Calculated properties

Within r2SCAN, a pair of substitutional copper (replacing molybdenum) and interstitial boron atoms in Mo (Im-3m, #229) (108-site supercell, 3.51 Å apart, sharing 2 host neighbours, B beside 6 Mo) (remark: not checked against measurements; the interaction reaches far, so further shells and periodic images may matter) is found to have a binding energy (positive for attraction) of 0.116 eV.